Formula  System  Theory  Remark  Segregation energy at the most favourable site relative to the corresponding bulk TiSi2 site, negative if bound [eV]
Sn occupying Si sites at the (131) twin plane in C54 TiSi2  solute loading 1.37 atoms nm⁻², a the shortest axis, c the longest  DFT-PBEsol  not checked against measurements  -0.15